{"compound": "Pt3Ni2Cd intermetallic", "space_group": "P4/mmm", "method": "MS0", "mean density of states in a window of roughly ±0.2 eV centred on EF [states/eV per atom]": 0.505, "DOS spin polarization near EF [%]": -39.98, "highest spin magnetic moment among all atomic sites [μB]": 1.114}